Simulation summary

Calculations on cubic cesium indium molybdenum sulfide CsInMoS4 (F-43m) with r²SCAN yield a density of 2.045 g/cc, a mean nearest-neighbour (NN) spacing of 2.658 angstrom, an a of 11.53 angstrom and an average In-site bond length (4 nearest neighbors) of 2.799 angstrom.

With GGA-PBE, we obtain for B3AlP2Sb2 (Amm2) a density of 4.440 g/cc, a mean nearest-neighbour (NN) spacing of 2.136 angstrom, an a of 3.482 angstrom, a unit cell dimension b of 7.446 angstrom, a unit cell dimension c of 10.53 angstrom and an average B-site bond length (4 nearest neighbors) of 2.183 angstrom.